At the PBE level, a freestanding sheet of MoSeS (remark: doubtful: it includes the strain energy of another functional's geometry) shows a mixing enthalpy ΔH_mix with respect to MoS2 and MoSe2 in the same 2D structure of -2.098 meV per atom.